Simulation summary

Al2Ir2La (space group P4/nmm), (100) surface plane, slab thickness = 6.4 Å / MS-B86bl (remark: doubtful: it includes the strain energy of another functional's geometry) / surface energy 1.6 J/m²
CoRuV6 (space group Pm-3), nickel dopant on a cobalt site, 1/4 substitution / PBEsol / substitution energy 0.1 eV